{"compound": "Ba2CaTaS6", "space_group": "C2/m", "method": "OFR2", "remark": "doubtful: it includes the strain energy of another functional's geometry", "formation enthalpy [eV atom⁻¹]": -1.69}
{"compound": "C10H10FeN4O10", "space_group": "P-1", "system": "at 1.5 GPa", "method": "r2SCAN+rVV10", "electron band mass [m0]": 3.26}
{"compound": "Zn2CdS3", "space_group": "Cmc21", "method": "PBEsol", "electron band mass [m0]": 0.15}
{"compound": "AsBa", "space_group": "No. 194", "method": "vdW-DF-C09", "single-crystal elastic constant C13 [GPa]": 24.32, "single-crystal elastic constant C33 [GPa]": 53.60, "single-crystal elastic constant C44 [GPa]": 26.70, "isotropic Poisson ratio (VRH)": 0.303, "aggregate compressional wave velocity VP [km/s]": 3.561, "isotropic aggregate VS [km/s]": 1.895}